Computed values

1. zinc tin arsenide (R-3m): r²SCAN magnetic moment 0.0 μB per atom
2. Ba4Mo3O10 (I4/mmm): r²SCAN+U shear modulus 58 GPa, Young's modulus 152 GPa
3. Sc2NbNi9 (P4/mmm): r²SCAN (remark: the magnetic order is undecided) magnetic moment 0.0 μB per atom
4. SrRhCd (Pnma): r²SCAN density 7.14 g/cm³, energy above competing phases 38 meV/atom, cohesive energy 3.08 eV/atom, states at Fermi level 0.46 per eV per atom
5. Zr2CoCuSn2 (P3m1), element: Zr: r²SCAN, initial state alone mean initial-state estimate of the Zr 3d5/2 binding energy 179.48 eV, range of the initial-state estimates of Zr 3d5/2 over the sites 0.43 eV
6. GeSi7 (P-43m), (100) face: r²SCAN+rVV10 (remark: may be polar) surface energy 1.5 J/m²
7. Cu2MgSnTe4 (I-42m): r²SCAN+rVV10 Debye mean of the sound speeds 2.08 km/s, highest sound speed in any direction 3.95 km/s, lowest sound speed in any direction 1.43 km/s, acoustic impedance of a polycrystal 20.4 MRayl, least lattice thermal conductivity at 300 K by Cahill's model 0.42 W/(m K)
8. AgMgGaTe3 (Cc), (010) face: r²SCAN surface energy 0.3 J/m²
9. V8N (P42/mnm): r²SCAN volume 12 Å³ per atom
10. Gd2ZrO5 (Cmcm): a test of r²SCAN's magnetic order (no splitting calculated) (remark: not an altermagnet) mean altermagnetic splitting in HSE06 0.000 eV
11. Mg3TeO6 (R-3): derived from r²SCAN and from diffusion Monte Carlo on cohesion (with LDA's fixed nodes) cohesive energy per volume by diffusion Monte Carlo 0.417 eV/Å³
12. Ag6CrF12 (R-3): r²SCAN volume 14 Å³ per atom
13. ScMnPt6 (P4/mmm): r²SCAN largest atomic moment 4.11 μB, magnetisation 0.44 T, size of the spin polarisation at Fermi level 15 %, lead of parallel spins over the best other order 6 meV per magnetic atom
14. V5O9 (P1): r²SCAN+U magnetic moment 0.5 μB per atom
15. Sr2(NO3)(OH)3 (P-62m), (20-21) face: r²SCAN+rVV10 (remark: may be polar) surface energy 0.7 J/m²
16. Cu2FeO2(BO3) (P21/c): HSE06 theoretical least direct gap 3.18 eV, density 5.14 g/cm³, energy above competing phases 23 meV/atom